Computed values

r2SCAN+rVV10 run on RbTl2InBr6 (R-3) finished: computed band gap = 3.2 eV
DFT (r2SCAN) run on Y2Pd9Sn (P4/mmm), 119Sn Mössbauer parameters finished: isomer shift against CaSnO3 or SnO2 (Sn) = 1.73 mm/s, quadrupole splitting (Sn) = 0.20 mm/s, field gradient Vzz (Sn) = -2.39 ×10²¹ V/m², field gradient's asymmetry (Sn) = 0.00
DFT (r2SCAN) run on CrZnAl2 (I4/mmm) finished: plasma frequency = 3.75 eV, rms Fermi velocity = 4.52 ×10⁵ m/s, resistivity times mean free path = 17.6 ×10⁻¹⁶ Ω m², lowest plasma frequency = 3.57 eV, highest plasma frequency = 3.84 eV, resistivity times mean free path along best axis = 17.2 ×10⁻¹⁶ Ω m²
DFT (r2SCAN) run on WMo2Cr3 (Cmmm) finished: reflectance (450 nm) = 58 %, reflectance (550 nm) = 61 %, reflectance (633 nm) = 60 %, reflectance (650 nm) = 60 %
DFT (r2SCAN) run on Y2Rh2Sn (C2/c) finished: mean Bader charge (Y) = 1.65 e, mean Bader charge (Rh) = -1.43 e, mean Bader charge (Sn) = -0.43 e
DFT (r2SCAN) run on CrRuIr2 (P4/mmm) finished: states at the Fermi level per eV per atom of its element (Cr 3d) = 0.64, states at the Fermi level per eV per atom of its element (Ru 4d) = 0.90, states at the Fermi level per eV per atom of its element (Ir 5d) = 0.49
DFT (r2SCAN) run on CsNaSnO3 (Cmcm) finished: distance to the next valence band = 0.00 eV
DFT (r2SCAN) run on LaSc2Pd9 (P4/mmm) finished: volume = 17 Å³/atom
DFT (r2SCAN) run on ScHfPd2Al4 (Amm2) finished: formation energy = -0.8 eV/atom
DFT (r2SCAN) run on AuCu3-type TmTl3 (remark: metallic, and in good metals electrons carry most of the heat) finished: electronic thermal conductivity by Wiedemann Franz at 300 K = 43 W/(m K), bulk over shear modulus = 3.64, longitudinal sound speed = 2.46 km/s, transverse sound speed = 1.10 km/s, mean sound speed = 1.25 km/s, Debye temperature = 125 K, minimum lattice thermal conductivity = 0.30 W/(m K)
DFT (r2SCAN) run on YbPdZn (Pnma) finished: volume = 19 Å³/atom
r2SCAN+rVV10 run on RbNaIrBr6 (P312) finished: volume = 34 Å³/atom
r2SCAN+rVV10 run on La2Pd2Se (R-3m) finished: colour CIELAB (L*) = 68, colour CIELAB (a*) = 5, colour CIELAB (b*) = -1, colour CIELAB (C*) = 5
DFT (r2SCAN) run on MgGe2Se3 (Immm) finished: density = 5.15 g/cm³
DFT (r2SCAN) run on Na2YWO4(PO4) (Ibca) finished: mean Bader charge (Na) = 0.91 e, mean Bader charge (Y) = 2.32 e, mean Bader charge (W) = 2.94 e, mean Bader charge (P) = 3.88 e, mean Bader charge (O) = -1.37 e
DFT (r2SCAN) run on Pt7InGe2 (I4/mmm) finished: width of hyperbolic range = 0.00 eV, mean interband ε2 from 800 to 2500 nm = 43